{"formula": "Rb2NaVF6", "sg": "No. 166", "xc": "r²SCAN+U", "rubidium 4p occupation number per atom": 6.0, "band center ε_4p − E_VBM of occupied Rb states [eV]": -9.96, "vanadium 3d occupation number per atom": 2.9, "band center ε_3d − E_VBM of occupied V states [eV]": -2.39, "fluorine 2p occupation number per atom": 5.7, "band center ε_2p − E_VBM of occupied F states [eV]": -4.51}
{"formula": "CdVF6", "sg": "P-1", "xc": "r²SCAN+U", "formation energy from the elements [eV/atom]": -2.83}
{"formula": "PdAu5Zn6", "sg": "Cmmm", "xc": "r²SCAN", "d_NN(Pd–Zn) [Å]": 2.65, "d_NN(Au–Zn) [Å]": 2.67}
{"formula": "Ba2Sr(BO3)2", "sg": "No. 12", "xc": "r²SCAN", "mean net atomic charge of Ba from Bader analysis [e]": 1.61, "mean net atomic charge of Sr from Bader analysis [e]": 1.62, "mean net atomic charge of B from Bader analysis [e]": 2.39, "mean net atomic charge of O from Bader analysis [e]": -1.60}
{"formula": "GeTeSe", "sg": "No. 12", "xc": "r²SCAN+rVV10", "ρλ figure of merit along the worst transport axis [×10⁻¹⁶ Ω m²]": 67.9}
{"formula": "Ca11AlSb9", "sg": "No. 45", "xc": "r²SCAN+rVV10", "aluminum 3p occupation number per atom": 2.2, "antimony 5s occupation number per atom": 1.7, "band center ε_5s − E_VBM of occupied Sb states [eV]": -8.72, "antimony 5p occupation number per atom": 4.7, "band center ε_5p − E_VBM of occupied Sb states [eV]": -1.81}
{"formula": "Y2Fe12Co5", "sg": "No. 166", "xc": "r²SCAN", "m(Y) [μ_B]": -0.36}
{"formula": "SrAg6In6", "sg": "Immm", "xc": "r²SCAN", "formation energy from the elements [eV/atom]": -0.21}
{"formula": "HfZrTiPd4P4", "sg": "No. 6", "xc": "r²SCAN", "shear modulus [GPa]": 68.8, "modulus of elasticity [GPa]": 180, "Poisson ratio (ν)": 0.30, "calculated density [g/cm³]": 8.08, "bulk modulus of elasticity [GPa]": 152, "universal anisotropy index A^U": 0.27}
{"formula": "TiCoBeGa", "sg": "No. 216", "xc": "HSE06", "theoretical direct gap E_g^dir [eV]": 1.83, "bandgap calculated with spin–orbit coupling (SOC) [eV]": 0.77}
{"formula": "Sc3Mo", "sg": "No. 62", "xc": "r²SCAN", "Im ε_inter at ħω = 0.5 eV": 54, "Im ε_inter at ħω = 0.75 eV": 44, "Im ε_inter at ħω = 1 eV": 43, "Im ε_inter at ħω = 1.25 eV": 41, "Im ε_inter at ħω = 1.5 eV": 38, "Im ε_inter at ħω = 2 eV": 29}
{"formula": "CsAgNpS3", "sg": "No. 63", "case": "Mössbauer signal from 237Np nuclei", "xc": "r²SCAN+rVV10", "Np Mössbauer shift δ (w.r.t. NpAl2) [mm/s]": 1}
{"formula": "Sc4Ta2C3S3", "sg": "C2/c", "xc": "r²SCAN", "ρλ figure of merit along the worst transport axis [×10⁻¹⁶ Ω m²]": 90.4}
{"formula": "La4Bi2AsSe", "sg": "No. 10", "xc": "r²SCAN+rVV10", "ρλ figure of merit along the worst transport axis [×10⁻¹⁶ Ω m²]": 34.4}
{"formula": "CeVSb3", "sg": "No. 57", "xc": "r²SCAN+rVV10", "mean net atomic charge of Ce from Bader analysis [e]": 1.46, "mean net atomic charge of V from Bader analysis [e]": 0.83, "mean net atomic charge of Sb from Bader analysis [e]": -0.76}
{"formula": "HoYN2", "sg": "No. 166", "xc": "r²SCAN", "holmium 5d occupation number per atom": 1.4, "band center ε_5d − E_VBM of occupied Ho states [eV]": -2.05, "yttrium 4d occupation number per atom": 1.4, "band center ε_4d − E_VBM of occupied Y states [eV]": -2.01, "nitrogen 2p occupation number per atom": 4.2, "band center ε_2p − E_VBM of occupied N states [eV]": -1.83}
{"formula": "C4H14Br2N2", "sg": "P21/c", "xc": "r²SCAN+rVV10", "shear modulus [GPa]": 5.7, "modulus of elasticity [GPa]": 15.3, "Poisson ratio (ν)": 0.34, "calculated density [g/cm³]": 1.91, "bulk modulus of elasticity [GPa]": 15.4, "universal anisotropy index A^U": 0.68}
{"formula": "LaOs2B2", "sg": "Fddd", "xc": "r²SCAN", "mean net atomic charge of La from Bader analysis [e]": 1.60, "mean net atomic charge of Os from Bader analysis [e]": -0.55, "mean net atomic charge of B from Bader analysis [e]": -0.25}
{"formula": "BaHgPuTe3", "sg": "P21/m", "xc": "r²SCAN+rVV10", "formation energy from the elements [eV/atom]": -1.27}
{"formula": "LaSc3", "sg": "P-6m2", "xc": "r²SCAN", "AFM ordering temperature (T_N) [K]": 144, "mean-field ordering temperature [K]": 209, "Curie–Weiss temperature [K]": 74, "total magnon bandwidth W_mag [meV]": 209, "maximum magnon propagation speed [km s⁻¹]": 29, "minimum spin-wave velocity [km s⁻¹]": 24}
{"formula": "MgAu2Zn2", "sg": "I4/mmm", "xc": "r²SCAN", "formation energy from the elements [eV/atom]": -0.33}
{"formula": "YAu3Zn9", "sg": "No. 12", "xc": "r²SCAN", "DOS at E_F with SOC [per eV per atom]": 0.35}
{"formula": "Li2SrUCl8", "sg": "Cmmm", "xc": "r²SCAN+U", "modulus of the U atomic spin moment with SO coupling [μ_B]": 1.76, "net spin magnetic moment including spin–orbit interaction [μB per formula unit]": 1.89}
{"formula": "FeTi3Sn2(PO4)6", "sg": "No. 1", "xc": "r²SCAN+U", "C45 [GPa]": -0.1, "C46 [GPa]": 3.1, "C56 [GPa]": 3.0}